Computed values

Task: estimate the SevenNet-0 (machine-learned potential) result for Li2Nb2SeS5 (Cm).
Answer: bulk modulus 44 GPa

Q: What does PBEsol give for Li2AlGaSe4 (I-4)?
A: The bulk modulus is 39 GPa.

Task: estimate the PET-OMat-S (machine-learned potential) result for Co5PtPdNi3 (Amm2).
Answer: bulk modulus 182 GPa

Task: estimate the PBEsol result for Cu5Zn4Al (P4/mmm).
Answer: bulk modulus 137 GPa

Task: estimate the SevenNet-l3i5 (machine-learned potential) result for NiPtAgCuAl4 (Pmm2).
Answer: bulk modulus 115 GPa

Q: What does PBEsol give for SrN6 (Fddd)?
A: The bulk modulus is 42 GPa.
Experimentally, it has a bulk modulus of 26 GPa.

Task: estimate the rVV10 result for IBrCl2 (P-1).
Answer: bulk modulus 14 GPa

Task: estimate the PBEsol result for YTi3N4 (P63/mmc) (on the lattice of YHf3N4).
Answer: bulk modulus 125 GPa